Computed values

crystal  system  method  remark  result
methyl-functionalized amorphous SiO2 (model of SiOCH) with 2.8 Si-CH3/nm² and 1.4 OH/nm²  bis(cyclopentadienyl)nickel adsorbed, 1.45 nm² cell  r2SCAN+rVV10  not checked against measurements; one patch of a glass that a learned potential made; the slab may have a lower form  molecular adsorption energy, E(surface + molecule) − E(surface) − E(molecule) -0.64 eV
amorphous HfO2 with 6.7 OH per nm²  reaction O-H* + Hf(NMe2)4 → O-Hf(NMe2)3* + HNMe2 (Hf(NMe2)4 = tetrakis(dimethylamido)hafnium) at a full inhibitor layer of imidazole (bound by imidazole + OH* → C3H3N2* + H2O; 3.3 per nm²), less one molecule per cell,, 1.19 nm² cell, gas at 10 Pa  transition-state theory on rev-vdW-DF2//r2SCAN+rVV10  not checked against measurements; from a constrained structure, not a true saddle; one patch of a glass that a learned potential made; with estimated vibrations  lg(k/s⁻¹) for the reaction starting from the adsorbed state, 250 °C 8.4
amorphous WO3 with 4.1 OH per nm² (a model of tungsten's native oxide)  reaction C5H13O2Si* + H* → C3H8 + C2H6O2Si* at a full inhibitor layer of trimethoxy(propyl)silane (bound by Si(nPr)(OMe)3 + H* → SiC5H13O2* + CH4O; 2.0 per nm²), 1.46 nm² cell  transition-state theory on HSE06-D3(BJ)//r2SCAN+rVV10  r2SCAN+rVV10 missed its lab check on layers' densities and losses; a higher saddle may lie on the way; a lower path may exist; a structure isn't fully relaxed; one patch of a glass that a learned potential made; with estimated vibrations  log10 of the net rate per site in s⁻¹ at 150 °C, for this reaction in the absence of competing ones -13.5; log10 of the net rate per site in s⁻¹ at 250 °C, for this reaction in the absence of competing ones -8.6; log10 of the net rate per site in s⁻¹ at 350 °C, for this reaction in the absence of competing ones -5.2; log10 of the net rate per site in s⁻¹ at 450 °C, for this reaction in the absence of competing ones -2.8
bare tungsten(110)  reaction Hf(NMe2)4 → C8H23HfN4* + H* (by C-H scission; Hf(NMe2)4 = tetrakis(dimethylamido)hafnium) at a full inhibitor layer of butylsilane (bound by SiH3(nBu) → SiC4H11* + ½ H2; 4.7 per nm²), 1.48 nm² cell, gas at 10 Pa  transition-state theory on rev-vdW-DF2//r2SCAN+rVV10  not checked against measurements; a product has no bond to the surface, and might desorb; with estimated vibrations  log10 of the backward rate constant (s⁻¹) at 250 °C 2.5
bare tetragonal W2N(001) (β-Mo2N structure type)  reaction HfCl4 → HfCl3* + Cl*, 1.46 nm² cell  r2SCAN+rVV10  the slab has a lower form  d_TS(Hf–Cl) of the bond cleaved in the reaction 4.16 Å; lower bound on the imaginary frequency along the reaction coordinate at the transition state 66 cm-1; zero-point energy correction to the transition-state energy relative to the separated reactants 0.02 eV
bare Cu(111)  pentakis(dimethylamido)tantalum adsorbed on a full inhibitor layer of aniline (bound by aniline → C6H6N* + ½ H2; 5.4 per nm²), less one molecule per cell,, 1.48 nm² cell  transition-state theory on optB88-vdW//r2SCAN+rVV10  not checked against measurements; with estimated vibrations  common logarithm of k_des in s⁻¹ for the molecularly adsorbed species leaving intact at 150 °C 10.4; common logarithm of k_des in s⁻¹ for the molecularly adsorbed species leaving intact at 250 °C 12.2
amorphous Al2O3 with 7.2 OH per 100 Å² of surface  reaction [C6H5N]H* + ZnEt2 → [C6H5N]ZnEt* + C2H6 (ZnEt2 = diethylzinc) at a full inhibitor layer of aniline (bound by aniline + OH* → C6H6N* + H2O; 4.5 per nm²), less one molecule per cell,, 1.11 nm² cell  optB88-vdW//r2SCAN+rVV10  not checked against measurements; one patch of a glass that a learned potential made; the slab has a lower form  energy of the adsorbed products relative to the separated reactants -1.01 eV
bare ruthenium(0001)  reaction Hf(OtBu)4 → Hf(OtBu)3* + OtBu* (Hf(OtBu)4 = tetrakis(tert-butoxo)hafnium) at a full inhibitor layer of (dimethylamino)trimethylsilane (bound by SiMe3(NMe2) → SiC5H14N* + ½ H2; 1.9 per nm²), 1.57 nm² cell  r2SCAN+rVV10  not checked against measurements; from a constrained structure, not a true saddle; the inhibitors move aside, over an unknown barrier  barrier height measured from the adsorbed state 3.31 eV
amorphous MoO3, OH coverage 4.1 nm⁻² (native MoOx model)  reaction O-H* + Ru(tmm)(CO)3 → O-Ru(CO)3(tmm·H)* (Ru(tmm)(CO)3 = tricarbonyl(trimethylenemethane)ruthenium) at a full inhibitor layer of ethanol (bound by EtOH + OH* → C2H5O* + H2O; 3.4 per nm²), 1.46 nm² cell  r2SCAN+rVV10  not checked against measurements; from a constrained structure, not a true saddle; one patch of a glass that a learned potential made  ΔE_TS (vs. separated reactants) 0.06 eV; barrier height measured from the adsorbed state 0.77 eV; change in transition-state energy due to the inhibitor (inhibited − uninhibited, most favorable site on each) 0.01 eV
bare cobalt(0001)  reaction Ru(EtCp)2 → Ru(EtCp)* + EtCp* (Ru(EtCp)2 = bis(ethylcyclopentadienyl)ruthenium) at a full inhibitor layer of trimethoxy(propyl)silane (bound by Si(nPr)(OMe)3 → SiC6H15O3* + ½ H2; 1.4 per nm²), 1.47 nm² cell, gas at 10 Pa  transition-state theory on optB88-vdW//r2SCAN+rVV10  not checked against measurements; from a constrained structure, not a true saddle; the product can fall back, so it assumes a further step that takes 1 s; with estimated vibrations  log10 of the net rate per site in s⁻¹ at 150 °C, for this reaction in the absence of competing ones -3.6; log10 of the net rate per site in s⁻¹ at 250 °C, for this reaction in the absence of competing ones -5.4; log10 of the net rate per site in s⁻¹ at 350 °C, for this reaction in the absence of competing ones -6.6
Mo(110), with half a layer of O in threefold hollows (2×1)  reaction [C4H9S]* + MoO2Cl2 → Cl* + [C4H9S]MoO2Cl at a full inhibitor layer of butanethiol (bound by BuSH → C4H9S* + ½ H2; 5.0 per nm²), less one molecule per cell,, 1.82 nm² cell, gas at 10 Pa  transition-state theory on optB88-vdW//r2SCAN+rVV10  not checked against measurements; from a constrained structure, not a true saddle; the products lie above the transition state; the reference layer relaxed to a lower form; the separated products may be too high; the top may be a constrained point on the way into the layer; with estimated vibrations  log10 of the net rate per site in s⁻¹ at 250 °C, for this reaction in the absence of competing ones -3.8; log10 of the net rate per site in s⁻¹ at 400 °C, for this reaction in the absence of competing ones -1.7; log10 of the net rate per site in s⁻¹ at 550 °C, for this reaction in the absence of competing ones -0.3
pristine TiN(100)  reaction [C4H9S]* + ZnEt2 → Et* + [C4H9S]ZnEt (ZnEt2 = diethylzinc) at a full inhibitor layer of butanethiol (bound by BuSH → C4H9S* + ½ H2; 5.6 per nm²), less one molecule per cell,, 1.78 nm² cell  r2SCAN+rVV10  not checked against measurements; the reference layer relaxed to a lower form  ΔE_TS (vs. separated reactants) 0.28 eV; barrier height measured from the adsorbed state 0.79 eV; energy of the adsorbed products relative to the separated reactants 0.12 eV; energy of the separated products relative to the separated reactants 1.03 eV
hydroxylated (0001) surface of hexagonal La2O3 with 10.0 OH groups per nm²  reaction Ru(tmm)(CO)3 → Ru(tmm)(CO)2* + CO (Ru(tmm)(CO)3 = tricarbonyl(trimethylenemethane)ruthenium) at a full inhibitor layer of aniline (bound by aniline + OH* → C6H6N* + H2O; 3.3 per nm²), less one molecule per cell,, 1.20 nm² cell, gas at 10 Pa  transition-state theory on optB88-vdW//r2SCAN+rVV10  not checked against measurements; the slab has a lower form; the surface has many forms, and lower ones may exist; with estimated vibrations  lg(k/s⁻¹) for the reaction starting from the adsorbed state, 250 °C -5.3
β-Si3N4(0001) with 6.0 OH and 6.0 NH per nm², carrying the product of Mo(cht)(CO)3 → Mo(cht)(CO)2* + CO  reaction Mo(cht)(CO)2* + H2 → Mo(cht)(CO)(H2)* + CO, 1.50 nm² cell  r2SCAN+rVV10  the precursor's own reaction is doubtful; the slab has a lower form  Mo–H bond length of the newly formed bond in the product 1.85 Å